| formula | method | shortest Si-Co distance (adsorbate Si, surface Co) [Å] | shortest Si_ads–Si_surf distance [Å] | length of the F–Si bond in the adsorbed state [Å] |
|---|---|---|---|---|
| SiF adsorbed on CoSi(100) exposing both Co and Si atoms | rev-vdW-DF2 | 2.17 | 2.40 | 1.61 |